Simulation summary

Within r2SCAN, tetragonal TiZr₃Ba₄O₁₂ (space group P4/mmm) is found to have a bulk modulus of 166 GPa.

Within r2SCAN, orthorhombic BiCu₂Cs₄P (space group Amm2) is found to have a bulk modulus of 16 GPa.

monoclinic USr₃O₆ (space group P2₁/c) was studied in r2SCAN, where its bulk modulus equals 102 GPa.

Al2Te3 (space group Imm2) was studied in r2SCAN+rVV10, where its bulk modulus equals 29 GPa.

wurtzite MgTe was studied in r2SCAN+rVV10, where its bulk modulus equals 38 GPa.

Within r2SCAN+rVV10, tetragonal PdNa₂H₂ (space group I4/mmm) is found to have a bulk modulus of 32 GPa.

Within r2SCAN, RhIrAs (space group F-43m) is found to have a bulk modulus of 235 GPa.

Within r2SCAN, CsSrH3 (space group Pm-3m) is found to have a bulk modulus of 21 GPa.

Within r2SCAN+U, orthorhombic Ti₄FeMgO₁₀ (space group Amm2) is found to have a bulk modulus of 181 GPa.

rhombohedral Al₄NiNaAs₂ (space group R3̄m) was studied in r2SCAN, where its bulk modulus equals 62 GPa.

Within r2SCAN, monoclinic Ta₇O₁₉B (space group Pm) is found to have a bulk modulus of 146 GPa.

Within r2SCAN+rVV10, tetragonal SnTh₂N₂ (space group I4/mmm) is found to have a bulk modulus of 62 GPa.

Within r2SCAN, monoclinic ordered Mg₀.₅Hg₀.₅As₄ (space group P2₁) is found to have a bulk modulus of 43 GPa.

LiYB4 (space group Cmmm) was studied in r2SCAN, where its bulk modulus equals 149 GPa.

cubic TiBeCs₂O₄ (space group F4̄3m) was studied in r2SCAN, where its bulk modulus equals 92 GPa.

Within r2SCAN+rVV10, HfSn4Ta3S8 (space group P63/mmc) is found to have a bulk modulus of 80 GPa.